Computed values

According to HSE06-D3(BJ)//r²SCAN+rVV10, the ligand transfer F* + Si(CH3)4 → CH3* + SiF(CH3)3, which hands CH3 to a top Si atom (originally bonded to 3 O and 1 F) on low-cristobalite SiO2(101) with 4.9 F per nm² (surface area of 1.63 nm² per cell) (remark: r2SCAN+rVV10 missed its lab check on barriers) has an activation barrier (from the adsorbed state) of 2.58 eV, a transition-state energy (relative to the separated reactants) of 2.19 eV, a reverse barrier (from the adsorbed products) of 2.87 eV and an overall barrier (largest rise from any state to a later one, desorption included) of 2.58 eV.
According to PBE0-D3(BJ) on r²SCAN+rVV10 geometries, the reaction Zr-O + H2O → Zr-OH + H-O of one molecule with one Zr-O bond in amorphous ZrO2 (at one 2.02 Å bond picked as typical, with the attacked Zr bonded to 7 O, and the leaving O to 3 Zr at angles of 107° and 145° to the bond) (remark: barely checked against measurements; a learned potential made the glass; other bonds change too; probably about 0.2 eV too low, to judge by coupled cluster on molecules; the search is unsure in glasses with a metal; includes the molecule's move from another atom, where it may react more easily; the attacked bond doesn't fully break) has an activation barrier (from the molecule's lowest state beside the bond) of 0.78 eV.
According to optB88-vdW//r²SCAN+rVV10, the reaction MoO2Cl2 → MoOCl2* + O* on bare cobalt(0001) (A = 0.84 nm² per cell) (remark: r2SCAN+rVV10 missed its lab check on barriers) has an activation barrier (from the adsorbed state) of 0.72 eV and a transition-state energy (relative to the separated reactants) of -1.50 eV.
At the HSE06-D3(BJ)//r²SCAN+rVV10 level, the reaction O-H* + Mo(NtBu)2(NMe2)2 → O-Mo(NtBu)(NHtBu)(NMe2)2* (Mo(NtBu)2(NMe2)2 = bis(tert-butylimido)bis(dimethylamido)molybdenum) on β-Si3N4(0001) with 6.0 × 10¹⁴ cm⁻² OH and 6.0 × 10¹⁴ cm⁻² NH (A = 1.50 nm² per cell) (remark: r2SCAN+rVV10 missed its lab check on barriers; a lower path may exist; the slab has a lower form) shows an activation barrier (from the adsorbed state) of 0.64 eV and a transition-state energy (relative to the separated reactants) of -0.54 eV.
At the RPBE//r²SCAN+rVV10 level, the etch step *AlCl + HCl(g) → *AlCl-Cl + H (on 1 N) (HCl splitting its H-Cl bond; once the site has reacted with 1 HCl) on bare AlN(10-10) (0.93 nm² cell) (remark: not checked against measurements; a barrierless path may exist; a higher saddle may lie on the way; the saddle covers only a later part of the step) shows an activation barrier (from the start of the path) of 0.31 eV and a transition-state energy (relative to the separated reactants) of -2.25 eV.
At the RPBE//r²SCAN+rVV10 level, the etch step (*Si)2(*SiCl)Si• + C2F6(g) → (*Si)2(*SiCl)SiF + CF3(CF2)(g) (the dangling bond taking F from C2F6) on Si(100) 2×1 with both atoms of every dimer bearing one Cl (surface area of 1.18 nm² per cell) (remark: r2SCAN+rVV10 missed its lab check on barriers; semilocal DFT tends to lower or remove radicals' barriers) shows an activation barrier (from the adsorbed state) of 0.93 eV, a transition-state energy (relative to the separated reactants) of 1.14 eV, a reverse barrier (from the adsorbed products) of 1.45 eV and an overall barrier (largest rise from any state to a later one, desorption included) of 1.14 eV.
According to r²SCAN+rVV10, the etch step (*Ge)(*GeH)(*Si)SiH + H2O(g) → (*Ge)(*Si)SiH(OH) + *GeH2 (H2O breaking the Si-Ge dimer bond) on Si0.5Ge0.5(100)-(2×1), with one H on each dimer atom (at a site where one Si atom starts bonded to H at 1.49, Si at 2.36, Ge at 2.40, Ge at 2.45 Å, 1.22 nm² cell) (remark: this method missed its lab check on barriers; one random arrangement of the alloy) has an activation barrier (from the adsorbed state) of 1.14 eV, a transition-state energy (relative to the separated reactants) of 0.95 eV, a reverse barrier of 1.68 eV and an overall barrier (largest rise from any state to a later one) of 1.14 eV.
According to HSE06-D3(BJ)//r²SCAN+rVV10, the reaction CH4(g) + H* → CH3* + H2(g) (exchange with a surface group; the two bonds swap partners) at a surface Si atom on H-covered 4H-SiC(0001) (0.98 nm² cell) (remark: not checked against measurements) has an activation barrier (from the adsorbed state) of 3.28 eV, a transition-state energy (relative to the separated reactants) of 3.16 eV, a reverse barrier (from the adsorbed products) of 3.05 eV and an overall barrier (largest rise from any state to a later one, desorption included) of 3.28 eV.
At the ωB97M-V//r²SCAN+rVV10 level, the reaction O-H* + SiMe3(NMe2) → O-SiMe3* + HNMe2 (SiMe3(NMe2) = (dimethylamino)trimethylsilane) on hydroxylated hexagonal La2O3(0001), with 10.0 OH per nm² (1.20 nm² cell) (remark: r2SCAN+rVV10 missed its lab check on barriers; the slab has a lower form; the surface has many forms, and lower ones may exist) shows an activation barrier (from the adsorbed state) of 1.09 eV and a transition-state energy (relative to the separated reactants) of 0.30 eV.
At the rev-vdW-DF2//r²SCAN+rVV10 level, the ligand transfer F* + AlCl(CH3)2 → CH3* + AlFCl(CH3), which hands CH3 to a top Hf atom (originally bonded to 5 F and 1 O) on amorphous HfO2 with 6.7 F per nm² (1.19 nm² cell) (remark: r2SCAN+rVV10 missed its lab check on barriers; one patch of a glass that a learned potential made; the barrier may be largely the molecule's release from another site; the surface is metastable, as it has a lower form) shows an activation barrier (from the adsorbed state) of 0.96 eV, a transition-state energy (relative to the separated reactants) of -0.67 eV, a reverse barrier (from the adsorbed products) of 0.36 eV and an overall barrier (largest rise from any state to a later one, desorption included) of 1.97 eV.
At the RPBE//r²SCAN+rVV10 level, the reaction H* + H* → H2(g) (recombinative desorption) at the two atoms of one dimer (Ge-H and Ge-H) on H-covered Ge(001)-2×1, strained by −3.0% in its plane (2.41 nm² cell) (remark: r2SCAN+rVV10 missed its lab check on barriers) shows an activation barrier of 1.99 eV and a reverse barrier (from the adsorbed products) of 1.15 eV.
At the RPBE//r²SCAN+rVV10 level, the reaction O-SiMe3* + NH3 → O-H* + SiMe3(NH2) (inhibitor's displacement; following O-H* + SiMe3(NMe2) → O-SiMe3* + HNMe2; the grafted Si is bonded to one O of the surface) on OH-terminated α-Al2O3(0001) with a bridging-OH coverage of 15.3 per nm² (A = 1.37 nm² per surface cell) (remark: not checked against measurements) shows an activation barrier (from the adsorbed state) of 2.15 eV, a transition-state energy (relative to the separated reactants) of 2.08 eV and a reverse barrier (from the adsorbed products) of 2.40 eV.